Computed values

An interstitial gold atom in monoclinic hafnium dioxide (spin state with total moment 0 μB for defect charge +3 and 1 μB for defect charge +2) was studied in HSE06 + one-dimensional multiphonon theory (remark: one charge is never the lowest (negative U); the host also self-traps holes; the repulsion is overstated; such values missed their lab check badly, and real capture can be far faster), where its direct multiphonon capture cross-section at 300 K (hole capture at charge +2) equals 2.9e-22 cm², its direct multiphonon capture cross-section at 150 K (hole capture at charge +2) equals 3.1e-24 cm², its direct multiphonon capture cross-section at 450 K (hole capture at charge +2) equals 3.8e-21 cm², its direct multiphonon capture coefficient at 300 K (hole capture at charge +2) equals 1.9e-15 cm³/s and its activation energy of the capture cross-section near 300 K (hole capture at charge +2) equals 0.17 eV.
Within DD-r²SCAN + one-dimensional multiphonon theory with HSE06 coupling, Sc on Si's site in 4H-SiC (space group P63mc) (on the quasi-cubic site of Si, net spin 1 μB at charge 0 and 0 μB at charge -1) (remark: from an extrapolated curve; near or past the s-wave limit, so it only shows fast capture; such values missed their lab check badly, and real capture can be far faster) is found to have a direct multiphonon capture cross-section at 300 K (hole capture at charge -1) of 6.6e-14 cm².
Sc on Si's site in beta-Si3N4 (space group P63/m) (net spin 1 μB at charge 0 and 0 μB at charge -1) was studied in HISS + one-dimensional multiphonon theory with HSE06 coupling (remark: from an extrapolated curve; near or past the s-wave limit, so it only shows fast capture; such values missed their lab check badly, and real capture can be far faster), where its direct multiphonon capture cross-section at 300 K (hole capture at charge -1) equals 1.8e-13 cm².